La3TcO7 (space group Cmcm)
functional: r2SCAN
hole eff. mass (c direction): 3.2 m_e
hole effective mass along a: 6.0 m_e
m*h,b: 13 m_e

C12H22CoN4O6 (space group P-1)
functional: r2SCAN+rVV10
ΔEf: -0.42 eV atom⁻¹

Co2AsTe (space group P-6m2)
functional: r2SCAN
mean atomic volume: 16.6 Å^3/atom

C13H11ClCuN3 (space group Cmc2_1)
functional: r2SCAN+rVV10
hole eff. mass (c direction): 3.6 m_e
hole effective mass along a: 46 m_e

MnGa2WO8 (space group Cmmm)
functional: r2SCAN+U
principal EFG component Vzz at the Mn site: -6.41 ×10²¹ V/m²
(Vxx − Vyy)/Vzz at the Mn site: 0.28
magnitude of CQ(Mn): 51.1 MHz
highest Mn NQR frequency: 15.1 MHz
principal EFG component Vzz at the Ga site: 8.16 ×10²¹ V/m²
(Vxx − Vyy)/Vzz at the Ga site: 0.24

ScNi2B2 (space group C2/c)
functional: r2SCAN
reflectivity for light of wavelength 450 nm: 44 %
reflectivity for light of wavelength 550 nm: 49 %
reflectivity for light of wavelength 633 nm: 51 %
reflectivity for light of wavelength 650 nm: 51 %

UCCl (space group C2/m)
functional: r2SCAN+rVV10
magnetic moment per atom: 0.00 μ_B/atom

Ca2Pd3Ga4Si (space group P-4m2)
functional: r2SCAN
width of the hyperbolic region: 0.00 eV
mean interband ε″ (800–2500 nm): 42